According to r2SCAN ΔSCF on r2SCAN+rVV10 geometries, a C atom (bonded to H and 3 C; one of 3 alike) of intact adsorbed Al(iBu)3 on α-cristobalite SiO2(101) with 4.9 single silanols per nm² (coverage 0.61 per nm²) (remark: not checked against measurements) has a core-level C 1s binding-energy shift (relative to C bonded to H and 3 C in gaseous Al(iBu)3) of -0.56 eV, an initial-state part of the C 1s shift (relative to C bonded to H and 3 C in gaseous Al(iBu)3) of -0.06 eV and a final-state (screening) part of the C 1s shift (relative to C bonded to H and 3 C in gaseous Al(iBu)3) of -0.50 eV.